1. LuHBr<sub>2</sub> in P6<sub>3</sub>/mmc: HSE06+D3 calculated E<sub>g</sub>^dir 4.773 eV
2. Ag<sub>2</sub>GaBTe<sub>2</sub>Se<sub>2</sub> in C2: r²SCAN formation energy per atom -0.2 eV per atom
3. Ba<sub>3</sub>Rh<sub>6</sub>ZnCd<sub>2</sub> in C2/m: GGA-PBEsol (remark: doubtful: it relaxed to a cell whose proportions differ from the given one's by over 8%) polycrystalline P-wave velocity 3.879 km/s, transverse acoustic velocity v<sub>T</sub> in polycrystalline form 1.962 km/s, Debye temperature from elastic constants 226.4 K
4. SrNiGaGe<sub>2</sub> in I4mm: MACE-MPA-0 (machine-learned potential) (remark: without LO-TO splitting) highest phonon wavenumber at q = 0 (without LO–TO splitting) 213 cm-1
5. Sr<sub>4</sub>Zn in I4/mmm: AM05 atomic volume 39 Å3/atom
6. AgAuSn<sub>8</sub> in C222, +2% biaxial strain in (100), no Poisson relaxation: BEEF-vdW (remark: doubtful: it relaxed to a cell whose proportions differ from the given one's by over 8%) electronic density of states near the Fermi level (within about 0.2 eV) 0.502 states/eV per atom, E<sub>strain</sub> 6.084 meV/atom, average in-plane stress (tensile positive) 1.697 GPa
7. NbTi<sub>3</sub>CN<sub>3</sub> in P3m1: GGA-PBEsol (remark: doubtful: two programs disagree under PBEsol) electronic density of states near the Fermi level (within about 0.2 eV) 0.759 states/eV per atom
8. LaTaNbAu<sub>2</sub> in I-4m2: M11-L electronic density of states near the Fermi level (within about 0.2 eV) 1.183 states/eV per atom
9. In<sub>2</sub>Ga<sub>4</sub>TeS<sub>3</sub>Se<sub>2</sub> in Cm: r2SCAN+D3(BJ) density ρ 4.666 g/cm^3, mean nearest-neighbour distance 2.430 angstrom, a 16.96 angstrom, unit cell dimension b 3.815 angstrom, lattice parameter c 10.23 angstrom, angle between the a and c axes of the conventional cell 106.9 deg
10. Mg3Zn2S5 in R3m, on the lattice of Cd3Zn2S5: r²SCAN mean nearest-neighbour distance 2.438 angstrom, average nearest-neighbor distance at the 4-coordinate Mg site 2.489 angstrom
11. MgCdSeTe in R3m: r²SCAN a 4.426 angstrom, lattice parameter c 21.75 angstrom, density ρ 4.634 g/cm^3, mean nearest-neighbour distance 2.684 angstrom, distance from magnesium to the closest atom in its first coordination shell 2.642 angstrom, longest Mg bond length in the first coordination shell 2.803 angstrom
12. In<sub>3</sub>AlS<sub>6</sub> in Cm, +1.2% [100]/[010] shear strain: rVV10 (remark: without LO-TO splitting) highest phonon wavenumber at q = 0 (without LO–TO splitting) 507 cm-1
13. TiTa2C3 in C2/m: TM calculated band gap 0.0 eV
14. CsKH<sub>2</sub> in R3m, in the RbKH<sub>2</sub> lattice: LMBJ calculated E<sub>g</sub>^dir 4.772 eV
15. ScRh<sub>2</sub>In in Fm-3m: SG4 atomic volume 16 Å3/atom
16. potassium metaniobate in R-3: r²SCAN calculated band gap 4.4 eV